Computed values

With r2SCAN, we obtain for Ga2MoTi5 (P-4m2, tetragonal) a logarithmic volume derivative of the magnetic moment of 3.23 and a bulk modulus of 136 GPa.
With r2SCAN, we obtain for Ti5Co4Ir (P4/mmm) a logarithmic volume derivative of the magnetic moment of 1.95 and a bulk modulus of 176 GPa.